Calculated properties

We ran MS1 on the (100) surface of Rb2N3I (P4/mbm) (12.4 Å film) and found that its electron affinity is 0.92 eV. When substitutional Mg on the Ti site (site 2 of 4) in intermetallic Ti7CuAl6 (#10) (1 of 14 replaced) is calculated with GGA-PBEsol, the substitution energy is 0.91 eV. We ran HSE on intermetallic Au2In2Bi (#36) (remark: doubtful: it includes the strain energy of another functional's geometry) and found that its formation energy is -0.12 eV/atom. We ran HSEsol on a neutral Ge antisite on the Cu site (8-fold site) in calcium copper aluminum germanide (Ca2Cu3AlGe4) (#115) (30-site supercell) and found that its density of states within about 0.4 eV of the Fermi level is 0.189 states/eV per atom. We ran GGA-PBEsol on the (001) surface plane of intermetallic Fe6CoPd5 (#71) (5.6 Å thick film) and found that its surface energy is 2.08 J/m2. When KRbH2I4 (#97) is calculated with AM05, the electron effective mass is 0.31 m_e. When a neutral Bi antisite on the In site in bismuth indium sulfide (Bi3InS6) (#36) (40-site supercell) is calculated with DD-RSH-CAM, the calculated widest gap near the Fermi level is 1.767 eV and the calculated gap between filled and empty levels is 1.767 eV. When the (010) surface of TiVO4 (P21/m) (9.2 Å film) is calculated with LDA+U, the largest spin moment on one atom is 1.005 μB. We ran MACE-MPA-0 (machine-learned potential) on the (100) surface plane of niobium cobalt phosphide (NbCoP) (#62) (9.1 Å thick film) and found that its surface energy is 2.56 J/m2. When a neutral missing W atom in intermetallic V2WFe (#225) (32-site supercell) is calculated with r²SCAN (remark: doubtful: the average over energy may be far from the value at the Fermi level itself, and can even change the other way), the density of states within about 0.4 eV of the Fermi level is 0.628 states/eV per atom. When the (010) surface plane of ordered CdS0.25Se0.75 (#12) (3.9 Å thick film) is calculated with LDA, the ionization potential is 5.50 eV. We ran r2SCAN+SOC on substitutional Sb on the Sn site in niobium molybdenum tin germanide (Nb3Mo3SnGe) (#146) (1 of 4 replaced) and found that its substitution energy is -0.20 eV. When the (11-20) surface plane of CuScOS (#166) (9.0 Å thick film) is calculated with HSE, the surface energy is 0.74 J/m2. We ran r²SCAN on substitutional Mn on the Cd site (site 2 of 6) in ordered CdS0.875Se0.125 (#25) (1 of 16 replaced) and found that its lattice constant a is 4.168 Å, its lattice constant b is 8.339 Å, its lattice constant c is 11.76 Å, its mean distance from the doped site to its 4 nearest neighbours is 2.429 Å and its change in volume per atom is -0.943 %. We ran r²SCAN on substitutional Zr on the Ta site in tantalum tungsten germanide (TaWGe) (#157) (1 of 9 replaced) and found that its density of states within about 0.4 eV of the Fermi level is 0.433 states/eV per atom. We ran r²SCAN on substitutional As on the Ge site (site 12 of 13) in tin germanide (SnGe13) (#1) (1 of 26 replaced) and found that its lattice constant a is 4.087 Å, its lattice constant b is 9.103 Å, its lattice constant c is 9.962 Å, its mean distance from the doped site to its 4 nearest neighbours is 2.525 Å and its change in volume per atom is 1.109 %. When the (101) surface of alpha-cristobalite SiO2 (P41212) (12.3 Å film) is calculated with r²SCAN, the mean distance to the nearest neighbour is 1.614 Å, the distance between the film's outermost nuclei is 11.37 Å and the shortest distance between two atoms is 1.603 Å. We ran GGA-PBEsol on substitutional Hf on the Ti site in titanium silicide (TiSi2) (#15) (1 of 10 replaced) and found that its density of states within about 0.4 eV of the Fermi level is 0.283 states/eV per atom. We ran r²SCAN on SrMg2SnSi (I4mm) and found that its volume is 25.3 Å³/atom. When a neutral missing Mo atom in potassium iron molybdenum oxide (KFeMo2O8) (#147) (36-site supercell) is calculated with r²SCAN, the largest spin moment on one atom is 4.023 μB. We ran HSE on Sc6GeS5 (#12) and found that its formation energy is -1.88 eV/atom. We ran r²SCAN on intermetallic Nb3Al2 (#127) and found that its formation energy is -0.34 eV/atom. When substitutional Mn on the Co site in CoPtO2 delafossite (1 of 7 replaced) is calculated with r2SCAN+rVV10, the density of states within about 0.4 eV of the Fermi level is 0.264 states/eV per atom, the spin polarisation near the Fermi level is 32.80 %, the net spin moment of the cell is 3.872 μB and the largest spin moment on one atom is 3.303 μB. We ran HSE on a neutral Se vacancy (site 1 of 4) in RbCrSnSe4 (Pm) (28-atom cell) (remark: doubtful: the moment doesn't fit the electron count, so bands are partly filled on this k-mesh) and found that its calculated gap between filled and empty levels is 0.000 eV, its net spin moment of the cell is 10.5 μB and its largest spin moment on one atom is 3.263 μB.